Computed values

## a free-standing (101) film of 6 cation layers cut from tetragonal (P42/nmc) Hf0.5Zr0.5O2, indexed on a 3.6 × 3.6 × 5.2 Å cell, Hf and Zr in alternate planes, bare, doped with 1 Ti for Hf per 45 Å² cell, dopants in the second cation layer
r2SCAN on r2SCAN+rVV10 geometries results
remark: the same calculation in r2SCAN+rVV10 missed its lab check
segregation energy from the film's middle (negative if favorable): -0.077 eV per Ti

## unsupported 6-cation-layer ZrO2 (101) slab cleaved from the tetragonal P42/nmc phase, indexed on a 3.6 × 3.6 × 5.2 Å cell, bare, doped with 1 Ti for Zr per 45 Å² cell, dopants in the second cation layer
PBEsol on r2SCAN+rVV10 geometries results
remark: the same calculation in r2SCAN+rVV10 missed its lab check
segregation energy from the film's middle (negative if favorable): -0.120 eV per Ti